PBEsol on r2SCAN+rVV10 geometries run on free-standing Hf0.5Zr0.5O2 slab (parent phase: non-polar orthorhombic Pbcn, orientation: (110), cation layers: 4), hkl relative to a 5.0 Å × 5.7 Å × 5.2 Å cell, alternating Hf and Zr cation planes, each surface covered with 2 H2O per 39 Å² cell (remark: not checked against measurements) finished: E_rel w.r.t. monoclinic P21/c bulk and H2O(g) at 0 K = 129.5 meV per cation, total energy of the corresponding bulk phase relative to the bulk m-phase (P21/c) = 146.6 meV per cation